Calculated properties

Crystal, System, Functional, Remark, Result
reaction AlH₃(N(CH₃)₃)* → AlH₃* + N(CH₃)₃* on Rh(111) precovered with 9.9 F per nm², lateral cell area: 1.01 nm², harmonic transition-state theory on rev-vdW-DF2, "this method missed its lab check on clean surfaces' barriers; an adsorbed state may be short-lived; it may split as it lands; may be too fast, as any rise to the separated fragments isn't counted", "200 °C forward rate constant, log10(k/s⁻¹) -9.3; 300 °C forward rate constant, log10(k/s⁻¹) -5.2; 400 °C forward rate constant, log10(k/s⁻¹) -2.3"
"Ir–CF₃C(O)CC(CF₃)O bond cleavage in Ir(CF₃C(O)CC(CF₃)O)(CO)₂*, yielding Ir(CO)₂* and CF₃C(O)CC(CF₃)O*, on Ir(100)", -, harmonic transition-state theory on RPBE//rev-vdW-DF2, -, "200 °C forward rate constant, log10(k/s⁻¹) 11.5; 300 °C forward rate constant, log10(k/s⁻¹) 11.8; 400 °C forward rate constant, log10(k/s⁻¹) 11.9; log10 of the reverse rate constant in s⁻¹ at 300 °C, per site at unit coverages 5.5"
reaction RuCp2* → Ru(Cp)* + (Cp)* on Ru(10-15) precovered with 11.8 H per nm², lateral cell area: 1.69 nm², harmonic transition-state theory on optB88-vdW//rev-vdW-DF2, "the same calculation in rev-vdW-DF2 missed its lab check on clean surfaces' barriers; an adsorbate's ring lies on the surface, and has nearly left its metal; may be too fast, as any rise to the separated fragments isn't counted", "200 °C forward rate constant, log10(k/s⁻¹) 12.4; 300 °C forward rate constant, log10(k/s⁻¹) 12.6; 400 °C forward rate constant, log10(k/s⁻¹) 12.7"